{"compound": "a-Al2O3 (7.2 OH/nm²)", "system": "C atom (bonded to 2 H, O and C; one of 3 alike) of intact adsorbed (3-aminopropyl)triethoxysilane, surface coverage 0.45 nm⁻²", "method": "r2SCAN ΔSCF on r2SCAN+rVV10 geometries", "remark": "not checked against measurements; one small patch, and a learned potential made the glass; the surface is metastable, as it has a lower form", "core-level C 1s binding-energy shift (relative to C bonded to 2 H, O and C in gaseous APTES) [eV]": -0.09, "initial-state part of the C 1s shift (relative to C bonded to 2 H, O and C in gaseous APTES) [eV]": 0.57, "final-state (screening) part of the C 1s shift (relative to C bonded to 2 H, O and C in gaseous APTES) [eV]": -0.66}
{"compound": "gaseous dimethyl sulfide (Me2S)", "system": "C atom (bonded to 3 H and S; one of 2 alike), isolated molecule", "method": "CCSD(T) with a fixed core hole on r2SCAN+rVV10 geometries", "core-level C 1s binding-energy shift (relative to C bonded to 4 H in gaseous CH4) [eV]": 0.34}